First-principles data

ZnHgSeTe (space group #25), -1% (100) biaxial strain by DFT-PBE => E<sub>strain</sub> 1.558 meV atom⁻¹, average of the two in-plane principal stresses (tension taken as positive) -0.781 GPa
ordered In<sub>0.5</sub>Ga<sub>0.5</sub>Sb (space group #156) by DFT-PBE => K<sub>0</sub> 40 GPa